grain boundary diffusion of Co along the Σ5 (310)[001] symmetric tilt grain boundary in fcc Ir by DFT-PBEsol (remark: the same calculation in r2SCAN missed its lab check) → ΔE_sub of Co relative to the most stable Co state there 0.00 eV, relative energy of the Co interstitial or interstitialcy, referenced to the most stable Co state there 0.63 eV
Co diffusion along the coherent interface of Cu(111) with two sheets of h-BN, 1:1 lattice match, 0° rotation, strains of 0.7% and 0.7% in BN by rev-vdW-DF2 (remark: the same calculation in r2SCAN missed its lab check; an idealized interface) → ΔE_sub of Co relative to the most stable Co state there 0.00 eV, energy of the Co_Cu–v_Cu pair above the most favourable Co configuration there 0.84 eV, relative energy of the Co interstitial or interstitialcy, referenced to the most stable Co state there 1.10 eV
Co diffusion along the Σ17 (410)[001] symmetric tilt grain boundary in fcc Cu by DFT (r2SCAN) (remark: this method missed its lab check) → ΔE_sub of Co relative to the most stable Co state there 0.00 eV, energy of the Co_Cu–v_Cu pair above the most favourable Co configuration there 0.43 eV, relative energy of the Co interstitial or interstitialcy, referenced to the most stable Co state there 0.40 eV